{"compound": "low-density non-crystalline InGaZnO4 (mass density 4.75 g/cm³)", "system": "Ga atom (bonded to 5 O; 2.73 Å from the defect) at an O vacancy (charge +2; the missing O was bonded to 3 In and 1 Ga; nearest metals In at 2.4 Å, In at 2.6 Å, Ga at 2.7 Å, In at 3.0 Å and Zn at 3.6 Å)", "method": "DFT (r2SCAN)", "remark": "not checked against measurements; a learned potential made the glass; the structure isn't a minimum in HSE06; includes a lasting rearrangement of the glass; without the cell's charged background, about 0.2 eV higher per unit of positive charge; with the core hole its sign may differ", "initial-state Ga 1s binding-energy shift (relative to its element's mean in the defect-free film) [eV]": 0.37, "initial-state Ga 1s binding-energy shift (relative to the same atom without the defect) [eV]": 0.06}